Computed values

rhombohedral Ag3CuI3Br [No. 160]
functional: r²SCAN+rVV10
total magnetic moment per atom: 0.00 Bohr magnetons per atom

orthorhombic SrSb2O2(CO3)2 [No. 37]
functional: r2SCAN
average volume per atom: 13.3 Å³/atom

monoclinic KBiP2S6 [No. 4]
functional: r²SCAN+rVV10
total magnetic moment per atom: 0.00 Bohr magnetons per atom

tetragonal KInS2 [No. 122]
functional: r2SCAN
total magnetic moment per atom: 0.00 Bohr magnetons per atom

triclinic Li2SeCl6 [No. 1], temperature: 400
functional: PET-MAD, by classical dynamics at 300 K
linear thermal expansion coefficient at 300 K from molecular dynamics with a universal interatomic potential: 59.2 ×10⁻⁶ K⁻¹

CaSnO3 [Imma]
functional: r2SCAN
total magnetic moment per atom: 0.00 Bohr magnetons per atom

spinel CuRh2S4 [Fd-3m]
functional: r²SCAN with the coupling to phonons
r2SCAN Sommerfeld coefficient: 19.78 mJ/(mol K²)

Ba(SCN)Cl [P21/m]
functional: HSE06
formation energy per atom: -1.19 eV/atom

chalcopyrite CdSiP2
functional: r²SCAN+rVV10
static dielectric constant: 12.0

rhombohedral RbLi2Re3O12 [No. 148]
functional: r²SCAN, of the electrons alone, at long wavelengths
refractive index: 1.589
linear birefringence: 0.025

Rb3NaGe4 [Cmcm]
functional: HSE06
computed E_gap: 1.46 eV

trigonal Li4P2S6 [No. 162]
functional: the Bethe-Salpeter equation (on r²SCAN's bands)
BSE-calculated electron–hole binding energy of the lowest-lying spin-singlet exciton: 0.297 eV

monoclinic Y2C2HCl [No. 8]
functional: r²SCAN+rVV10, harmonic
r2SCAN wavenumber of the lowest Γ-point optical phonon (negative when imaginary): 99 cm-1
r2SCAN frequency of the highest-lying Γ phonon before the LO-TO correction: 1511 cm-1
lowest phonon frequency at cell-doubling wave vectors from r2SCAN (negative values denote imaginary modes): 39 cm-1
frequency of the most unstable phonon mode from r2SCAN (negative, or 0 if all modes are stable): 0 cm-1
highest r2SCAN phonon frequency: 1511 cm-1
mode-averaged phonon frequency ω_avg from the r2SCAN meta-GGA: 422 cm-1

MgNi2Sn [Fm-3m]
functional: PBE
theoretical density: 7.33 g/cm^3
formation energy with respect to competing phases: -29 meV per atom
cohesion energy: 3.81 eV/atom
D(E_F): 0.51 per eV per atom

cubic LuY3O6 [No. 206], temperature: 300
functional: Boltzmann equation in PET-MAD, on a structure that the potential relaxed and DFT didn't
coherence fraction κ_C/κ_L at 300 K (MLIP, BTE): 7 %
four-phonon scattering fraction for heat-carrying phonons at 300 K (BTE, MLIP): 2 %
MLIP-BTE mean free path Λ_50 at 50% thermal conductivity accumulation at 300 K: 114.4 nm

hexagonal LiNbB4 [No. 191]
functional: r2SCAN
formation energy per atom: -0.52 eV/atom

triclinic Rb2InCrI6 [No. 2]
functional: r2SCAN
theoretical density: 4.39 g/cm^3
formation energy with respect to competing phases: 38 meV per atom
cohesion energy: 2.53 eV/atom

monoclinic Te6O11Cl2 [No. 4]
functional: r²SCAN+D4
total magnetic moment per atom: 0.00 Bohr magnetons per atom

trigonal In4Ga3Se3 [No. 147], no spin
functional: r²SCAN+rVV10
average volume per atom: 25.4 Å³/atom

tetragonal Li3AgCr2O8 [No. 81]
functional: r2SCAN
average volume per atom: 13.3 Å³/atom

K2LiAlH6 [Fm-3m]
functional: r2SCAN
theoretical density: 1.67 g/cm^3
formation energy with respect to competing phases: 7 meV per atom
cohesion energy: 2.45 eV/atom
measured: K2LiAlH6 (R-3m): density = 1.571 g/cm³

monoclinic LaBi3O4S2 [No. 6]
functional: HSE06
computed E_gap: 2.04 eV

elpasolite Cs2LiLuCl6
functional: r²SCAN+rVV10
total magnetic moment per atom: 0.00 Bohr magnetons per atom

tetragonal In2GaAlP4 [No. 82]
functional: a fit to the RPA's screening (on r²SCAN's bands)
range-separation parameter μ: 1.21 Å⁻¹

rhombohedral Th2PbBi [No. 166]
functional: r2SCAN
total magnetic moment per atom: 0.00 Bohr magnetons per atom

hexagonal NbMoTe2Se2 [No. 187]
functional: rev-vdW-DF2
total magnetic moment per atom: 0.00 Bohr magnetons per atom

B-V2O5 [C2/c]
functional: r2SCAN
theoretical density: 4.23 g/cm^3
formation energy with respect to competing phases: 49 meV per atom
cohesion energy: 5.79 eV/atom
measured: V2O5 (Pmmn): density = 3.4 g/cm³ (given as relative density), cohesive energy = 5.68 eV per atom (atomization enthalpy at 298 K, from measured heats, thermochemical cycle)

Zr2CCl2 [P-3m1]
functional: r²SCAN+rVV10
formation energy per atom: -1.79 eV/atom

orthorhombic RbP4N7 [No. 62]
functional: r²SCAN with independent particles and HSE06's gap, at 589 nm
refractive-index anisotropy Δn at 589 nm (when below the direct energy gap): 0.040
index of refraction at λ = 589 nm (if hν is below the direct bandgap): 1.98

KCaI3 [Pnma]
functional: r²SCAN+rVV10
theoretical density: 3.80 g/cm^3
formation energy with respect to competing phases: 11 meV per atom
cohesion energy: 3.29 eV/atom
measured: KCaI3 (Cmcm): density = 3.81 g/cm³

trigonal LiBiS2 [No. 164]
functional: G₀W₀@r²SCAN (with r²SCAN's spin-orbit coupling added)
computed E_g^dir (G0W0+SOC): 1.40 eV
computed ΔE_g (direct minus fundamental, SOC-corrected G0W0): 0.00 eV

monoclinic SbAsO3 [No. 14]
functional: r²SCAN+rVV10
static dielectric constant: 7.8